First-principles data

DFT-PBEsol predicts that WNbGeSi3 (Pm) has a near-Fermi-level density of states (DOS, window half-width ≈ 0.4 eV) of 0.259 states/eV per atom.